Simulation summary

Compound & Symmetry & Case & Method & Ionization energy [eV] \\
\hline
tetradymite-type Bi$_{2}$SeTe$_{2}$ & R$\bar{3}$m, rhombohedral & free-standing 2D crystal, 1 layer & RPBE+D3(BJ) & 5.38 \\
chalcopyrite AgInS$_{2}$(110) & I$\bar{4}$2d, tetragonal & 6.3 Å film & DFT (PBE) & 5.87 \\
ordered Hf$_{0.75}$Ti$_{0.25}$S$_{2}$ & P$\bar{3}$m1, trigonal & free-standing 2D crystal, 1 layer & DFT-LDA & 6.35 \\
matlockite-type BaFCl & P4/nmm & (100) surface, 10.9 Å film & r2SCAN meta-GGA & 6.32 \\